ordered Zr<sub>0.5</sub>Ti<sub>0.5</sub>Si in Pmmn, #59, P = 4 GPa
functional: GGA-PBEsol
density of states N(E) averaged over approximately E<sub>F</sub> ± 0.2 eV: 0.401 states/eV per atom

CuO in P42/mmc, -1.2% biaxial strain in the (001) plane
functional: WC
density of states N(E) averaged over approximately E<sub>F</sub> ± 0.2 eV: 0.538 states/eV per atom
average electron speed at the Fermi level: 3.089 10⁵ m/s
E<sub>strain</sub>: 1.996 meV per atom
half-trace of the in-plane stress tensor (compression negative): -2.494 GPa

vanadia in I4/mmm, #139
functional: LAK
density of states N(E) averaged over approximately E<sub>F</sub> ± 0.2 eV: 0.222 states/eV per atom

Fe2CoPd in R3m, on the lattice of Fe2CoNi
functional: GGA-PBE
density of states N(E) averaged over approximately E<sub>F</sub> ± 0.2 eV: 1.260 states/eV per atom
average electron speed at the Fermi level: 2.198 10⁵ m/s
spin polarisation in the vicinity of the Fermi level: -37.36 %
maximum spin magnetic moment on a single atom: 2.603 μB

1T-palladium ditelluride, uniaxially strained by +2% along [1-100]
functional: r2SCAN meta-GGA
density of states N(E) averaged over approximately E<sub>F</sub> ± 0.2 eV: 0.461 states/eV per atom
E<sub>strain</sub>: 2.374 meV per atom
tension-positive uniaxial stress: 1.375 GPa

Hf<sub>3</sub>Si<sub>2</sub> in P4/mbm, #127
functional: GGA-PBE
density of states N(E) averaged over approximately E<sub>F</sub> ± 0.2 eV: 0.687 states/eV per atom

RuWO<sub>5</sub> in Amm2, #38
functional: r2SCAN meta-GGA
density of states N(E) averaged over approximately E<sub>F</sub> ± 0.2 eV: 0.236 states/eV per atom

Zr<sub>2</sub>CSi in R-3m, #166
functional: GGA-PBE
density of states N(E) averaged over approximately E<sub>F</sub> ± 0.2 eV: 0.363 states/eV per atom
average electron speed at the Fermi level: 5.537 10⁵ m/s

TaNb2P3 in Immm
functional: GGA-PBEsol
density of states N(E) averaged over approximately E<sub>F</sub> ± 0.2 eV: 0.662 states/eV per atom

SrCoNO<sub>2</sub> in P4/mmm, #123
functional: DFT-LDA
density of states N(E) averaged over approximately E<sub>F</sub> ± 0.2 eV: 0.763 states/eV per atom
spin polarisation in the vicinity of the Fermi level: -32.73 %
maximum spin magnetic moment on a single atom: 0.322 μB

HfZr<sub>3</sub>C<sub>3</sub>N in R3m, #160, +1.6% (0001) biaxial strain
functional: GGA-PBEsol
density of states N(E) averaged over approximately E<sub>F</sub> ± 0.2 eV: 0.163 states/eV per atom
E<sub>strain</sub>: 10.13 meV per atom
half-trace of the in-plane stress tensor (compression negative): 8.211 GPa

ordered Zr<sub>0.5</sub>Ti<sub>0.5</sub>Se<sub>2</sub> in P-3m1, #164, in the unit cell of ZrTiS<sub>4</sub>
functional: DFT-LDA
density of states N(E) averaged over approximately E<sub>F</sub> ± 0.2 eV: 0.267 states/eV per atom

AgSn in P63/mmc
functional: DFT-LDA
density of states N(E) averaged over approximately E<sub>F</sub> ± 0.2 eV: 0.372 states/eV per atom

TiNb<sub>2</sub>MoN<sub>4</sub> in P3m1, #156, -0.5% (11-20) biaxial strain
functional: GGA-PBE
density of states N(E) averaged over approximately E<sub>F</sub> ± 0.2 eV: 0.398 states/eV per atom
E<sub>strain</sub>: 1.143 meV per atom
half-trace of the in-plane stress tensor (compression negative): -3.285 GPa

NiSnS<sub>3</sub> in R3m, #160
functional: rev-vdW-DF2
density of states N(E) averaged over approximately E<sub>F</sub> ± 0.2 eV: 0.498 states/eV per atom

hafnium digermanide in Cmcm, #63, +1% (001) biaxial strain
functional: LDA (VWN)
density of states N(E) averaged over approximately E<sub>F</sub> ± 0.2 eV: 0.281 states/eV per atom

CaGa6 in Pm-3m
functional: r2SCAN meta-GGA
density of states N(E) averaged over approximately E<sub>F</sub> ± 0.2 eV: 0.143 states/eV per atom

Ta3WC4 in R-3m, +2% uniaxial strain along [0001]
functional: r2SCAN meta-GGA
density of states N(E) averaged over approximately E<sub>F</sub> ± 0.2 eV: 0.330 states/eV per atom

ZrNb<sub>2</sub>TaN<sub>4</sub> in Cm, #8
functional: GGA-PBE
density of states N(E) averaged over approximately E<sub>F</sub> ± 0.2 eV: 0.368 states/eV per atom

WTaS2Se2 in P3m1
functional: DFT-LDA
density of states N(E) averaged over approximately E<sub>F</sub> ± 0.2 eV: 0.438 states/eV per atom

WRu<sub>2</sub>N<sub>3</sub> in P-6m2, #187
functional: GGA-PBEsol
density of states N(E) averaged over approximately E<sub>F</sub> ± 0.2 eV: 0.716 states/eV per atom

ordered Hf<sub>0.25</sub>Ti<sub>0.75</sub>N in R-3m, #166, uniaxially strained by +1% along [0001]
functional: optB86b-vdW
density of states N(E) averaged over approximately E<sub>F</sub> ± 0.2 eV: 0.390 states/eV per atom

antiperovskite La<sub>3</sub>InC
functional: GGA-PBE
density of states N(E) averaged over approximately E<sub>F</sub> ± 0.2 eV: 0.722 states/eV per atom

iron diantimonide in I4/mcm, #140, uniaxially strained by -1% along [001]
functional: GGA-PBEsol
density of states N(E) averaged over approximately E<sub>F</sub> ± 0.2 eV: 0.833 states/eV per atom
maximum spin magnetic moment on a single atom: 1.477 μB
E<sub>strain</sub>: 0.908 meV per atom
tension-positive uniaxial stress: -1.611 GPa